Calculated properties

Crystal & Symmetry & Case & Functional & Remark & Electron-wind coefficient K, the wind's effective charge times the resistivity (negative if pushed along the electron flow) (current along the jump) [μΩ cm] \\
\hline
ruthenium (Ru) & P6_3/mmc, no. 194 & migration of a substitutional Sn impurity atom into a neighboring V_Ru, migration path of 2.7 Å, initial-to-final site vector (1, 1, 0) in crystal coordinates & RPBE + a wind-force scattering model & the same calculation in r2SCAN missed its lab check; its sign is often wrong in transition metals & 85 \\
Ir & Fm-3m & jump of one solute Rh atom into a neighboring Ir vacancy, 2.72 Å jump with fractional vector 0, 0.5, 0.5 & PBEsol + a wind-force scattering model & the same calculation in r2SCAN missed its lab check; the calculated sign isn't robust; its sign is often wrong in transition metals & -2 \\
tantalum (Ta) & Im-3m, no. 229 & migration of a substitutional Fe impurity atom into a neighboring V_Ta, migration path of 2.86 Å, initial-to-final site vector (0.5, 0.5, 0.5) in crystal coordinates & RPBE + a wind-force scattering model & the same calculation in r2SCAN missed its lab check; its sign is often wrong in transition metals & 92 \\
W & Im-3m & jump of one solute Ag atom into a neighboring W vacancy, 2.74 Å jump with fractional vector 0.5, 0.5, 0.5 & PBEsol + a wind-force scattering model & the same calculation in r2SCAN missed its lab check; its sign is often wrong in transition metals & -73 \\